Computed values

Crystal; Case; Theory; Remark; Saddle-point energy relative to the initial site, ZPE not included [eV]
oxygen ingress at the Co/Si-terminated (100) face of CoSi; weakest-bound of 8 O adatoms per supercell (10.3 atoms/nm²), from its preferred subsurface site in the top 2.15 Å to its preferred site 2.15 to 4.3 Å below the surface, others still adsorbed; r2SCAN+rVV10 on rescaled rev-vdW-DF2 geometries; "not checked against measurements; the slab may have a lower magnetic state; not the effective barrier, as the route passes a lower minimum that would trap the atom"; 2.73
boron in-diffusion at the N-terminated ε-TaN(10-11) surface; boron at 1.2 atoms per nm², moving from its lowest energy minimum at depths up to 2.15 Å to its lowest at depths of 2.15 to 4.3 Å; RPBE on rescaled rev-vdW-DF2 geometries; "not checked against measurements; metastable, as a structure with a displaced host atom lies over 1 eV lower; the saddle leads to a state with a displaced host atom; not the effective barrier, as the route passes a lower minimum that would trap the atom"; 2.78
S penetration into stepped Ir(211); sulfur at 1.4 atoms per nm², moving from its lowest energy minimum at depths up to 2.15 Å to its lowest at depths of 2.15 to 4.3 Å; r2SCAN+rVV10 on rescaled rev-vdW-DF2 geometries; "not checked against measurements; a host atom moved far off its site; the saddle leads to a state with a displaced host atom; not the effective barrier, as the route passes a lower minimum that would trap the atom"; 3.47
boron ingress at the Al/Co-terminated (110) face of CoAl; boron at 1.5 atoms per nm², moving from its lowest energy minimum at depths up to 2.15 Å to its lowest at depths of 2.15 to 4.3 Å; r2SCAN+rVV10 on rescaled rev-vdW-DF2 geometries; "not checked against measurements; the slab may have a lower magnetic state; run without spin, though it may be magnetic; a host atom moved far off its site; not the effective barrier, as the route passes a lower minimum that would trap the atom"; 2.95